First-principles data

Calculations on tetragonal BaGe₂Mn₂ (I4/mmm, no. 139) (ferromagnetic (100) sheets with alternating magnetization) with r²SCAN yield a magnetic moment of 0.0 μB per atom.